compound  space group  system  method  remark  result
argutite (GeO$_{2}$)  -  N at the O position, spin state with total moment 1 μB for defect charge 0 and 0 μB for defect charge -1  r2SCAN  such barriers missed their lab check, and real ones can be far lower  height of the crossing point above the initial-state minimum in the configuration coordinate diagram, electron capture at q = 0 0.00 eV; nonradiative electron capture barrier in the Marcus approximation, charge state 0 before capture 0.00 eV; Marcus barrier for hole capture in charge state -1 0.02 eV
monoclinic InGaZnO$_{4}$  P2/m, No. 10  complex formed by a Ga-site vacancy and Hf at the In position, cation-ordered structure, In site coordinated by 6 O, average distance 2.19 Å, total magnetic moment 1 μB for q = +1 and 2 μB for q = 0, metastable configuration for q = +1  r2SCAN  may be a broken-symmetry spin state; one charge is never the lowest (negative U); one charge would lose its carrier to a band; from an extrapolated curve; such barriers missed their lab check, and real ones can be far lower  height of the crossing point above the initial-state minimum in the configuration coordinate diagram, electron capture at q = +1 1.66 eV; nonradiative electron capture barrier in the Marcus approximation, charge state +1 before capture 1.98 eV; Marcus barrier for hole capture in charge state 0 0.16 eV
3C-GaP  -  Rh at the Ga position, spin state with total moment 0 μB for defect charge +2 and 1 μB for defect charge +1  HSE06  such barriers missed their lab check, and real ones can be far lower  hole capture barrier E$_{b}$ (classical, CCD, initial charge state q = +1) 0.02 eV; Marcus barrier for hole capture in charge state +1 0.02 eV
alpha-quartz SiO2  P3221  Al on Si's site next to C on Si's site, net spin 1 μB at charge 0 and 0 μB at charge -1  r2SCAN  one vibration describes it poorly; from an extrapolated curve; such barriers missed their lab check, and real ones can be far lower  hole capture barrier E$_{b}$ (classical, CCD, initial charge state q = -1) 0.04 eV
zircon-type ZrSiO$_{4}$  -  N at the O position, N↑ − N↓ equivalent to 1 μB at q = +2 and 0 μB at q = +1, higher-lying local minimum at q = +2  HSE06  one charge is never the lowest (negative U); the same atoms are lower as another defect; such barriers missed their lab check, and real ones can be far lower  hole capture barrier E$_{b}$ (classical, CCD, initial charge state q = +1) 0.02 eV; Marcus barrier for hole capture in charge state +1 0.03 eV
monoclinic ZrO$_{2}$  -  Pd at the Zr position, spin state with total moment 0 μB for defect charge -2 and 1 μB for defect charge -3  r2SCAN  the host also self-traps holes; such barriers missed their lab check, and real ones can be far lower  hole capture barrier E$_{b}$ (classical, CCD, initial charge state q = -3) 1.46 eV; Marcus barrier for hole capture in charge state -3 1.38 eV
wurtzite AlN  P63mc  Be on Al's site, net spin 1 μB at charge 0 and 0 μB at charge -1  HISS  the carrier changes its orbital on the way; from an extrapolated curve; such barriers missed their lab check, and real ones can be far lower  hole capture barrier E$_{b}$ (classical, CCD, initial charge state q = -1) 0.00 eV
anatase TiO2  I41/amd  N on O's site, net spin 1 μB at charge +6 and 0 μB at charge +5, in a metastable form at charge +6  HSE06  it has rearranged away from the named sites; one charge is never the lowest (negative U); an unsure charge correction; the carrier changes its orbital on the way; the host also self-traps holes; such barriers missed their lab check, and real ones can be far lower  hole capture barrier E$_{b}$ (classical, CCD, initial charge state q = +5) 0.13 eV
3C-SiC  -  Be at the Si position, spin state with total moment 1 μB for defect charge -1 and 0 μB for defect charge -2  DD-r2SCAN  such barriers missed their lab check, and real ones can be far lower  height of the crossing point above the initial-state minimum in the configuration coordinate diagram, electron capture at q = -1 0.05 eV; nonradiative electron capture barrier in the Marcus approximation, charge state -1 before capture 0.09 eV; Marcus barrier for hole capture in charge state -2 0.19 eV
C  Fd-3m  Al on C's site next to a vacancy of C, net spin 0 μB at charge +1 and 1 μB at charge 0  HSE06  from an extrapolated curve; such barriers missed their lab check, and real ones can be far lower  hole capture barrier E$_{b}$ (classical, CCD, initial charge state q = 0) 1.13 eV
zinc-blende GaAs  F$\bar{4}$3m, No. 216  complex formed by an As-site vacancy and Se at the As position, spin state with total moment 0 μB for defect charge +2 and 1 μB for defect charge +1  r2SCAN  one charge is never the lowest (negative U); the pair isn't bound at some charges; the carrier changes its orbital on the way; one vibration describes it poorly; from an extrapolated curve; such barriers missed their lab check, and real ones can be far lower  height of the crossing point above the initial-state minimum in the configuration coordinate diagram, electron capture at q = +2 0.00 eV
theta-Al$_{2}$O$_{3}$  -  O-site vacancy, O site with 3 Al ligands, mean bond length 1.83 Å, net spin moment 0 μB when the charge is +2 and 1 μB when it is +1  DD-r2SCAN  one charge is never the lowest (negative U); one vibration describes it poorly; such barriers missed their lab check, and real ones can be far lower  height of the crossing point above the initial-state minimum in the configuration coordinate diagram, electron capture at q = +2 1.24 eV; nonradiative electron capture barrier in the Marcus approximation, charge state +2 before capture 0.21 eV; hole capture barrier E$_{b}$ (classical, CCD, initial charge state q = +1) 1.14 eV; Marcus barrier for hole capture in charge state +1 0.53 eV